crystal & space group & system & method & remark & electron effective mass [m0] \\
\hline
C$_6$H$_{12}$O$_6$Re$_2$S$_2$ & P$\bar{1}$, No. 2 & under an applied pressure of 4 GPa & r2SCAN+rVV10 & doubtful & 2.35 \\